First-principles data

Si: silicon with 2 P added and 1 Si removed, structure 23f631 by PBEsol -> energy from the start -0.08 eV
HfO2: monoclinic HfO2 with 2 Al added, and 2 Hf and 1 O removed, structure 246b14 by PBEsol -> energy from the start -0.79 eV
MoS2: monolayer MoS2 with 2 O and 1 H added, and 1 Mo removed, structure 7f23a3 by r²SCAN -> energy from the start 0.13 eV
TiN: the TiN(001) surface with 1 Hf, 1 N and 2 H added, structure 86d831 by PBEsol -> energy from the start -3.86 eV
Ge: germanium with 1 As added and 2 Ge removed, in charge state +1, structure 83e9fd by PBEsol -> energy from the start -0.03 eV
SiO2: α-quartz with 3 O added, in charge state −2, structure b5348b by PBEsol -> energy from the start -0.48 eV
GaN: the GaN(10−10) surface with 2 N and 4 H added, structure 7d075b by PBEsol -> energy from the start -6.70 eV
ZrO2: monoclinic ZrO2 with 2 C and 1 Y added, and 1 Zr removed, in charge state −1, structure b1335d by PBEsol -> energy from the start 0.14 eV